DFT results

[PBEsol] In2SeS, isolated sheet, -1.2% biaxial strain in its plane (remark: without LO-TO splitting): ω_max(Γ) = 284 cm^-1
[PBE] Ag2Bi (P6/mmm) (remark: without LO-TO splitting): ω_max(Γ) = 120 cm^-1
[MACE-MPA-0 (machine-learned potential)] B5AlN5P (P3m1) (remark: without LO-TO splitting): ω_max(Γ) = 1102 cm^-1
[PBE] AuCsSe (Cmcm), +3.6% uniaxial strain along [100] (remark: without LO-TO splitting): ω_max(Γ) = 222 cm^-1
[rVV10] Mo2W2S5Se3 (P3m1), +3.6% biaxial strain in the (0001) plane, other dimensions held (remark: without LO-TO splitting): ω_max(Γ) = 399 cm^-1
[PBEsol] beta-HgAg2I4, +2.4% biaxial strain in the (001) plane, other dimensions held (remark: without LO-TO splitting): ω_max(Γ) = 121 cm^-1
[r2SCAN+D3(BJ)] Al2YLaO6 (R32), +1.2% uniaxial strain along [11-20] (remark: without LO-TO splitting): ω_max(Γ) = 769 cm^-1
[SevenNet-0 (machine-learned potential)] CSi3 (R3m) (remark: without LO-TO splitting): ω_max(Γ) = 683 cm^-1